Simulation summary

K8SnPbI12 (#10) by LAK (remark: doubtful: it includes the strain energy of another functional's geometry) => energy of mixing from K4PbI6 and K4SnI6 in the Pbam structure 0.135 meV/atom